Calculated properties

monoclinic hafnium dioxide (P2₁/c), vacancy–Sc defect pair (VO–ScHf), charge +2, spin 1/2, on the O site with 3 Hf at a mean 2.08 Å, about C1 symmetry, nucleus: Sc with 6 O at 2.04 to 2.17 Å, part of the defect, 2.17 Å from the atom with the most spin by PBEsol on HSE06 geometries (remark: not checked against measurements) → e²qQ/h of ⁴⁵Sc -30.7 MHz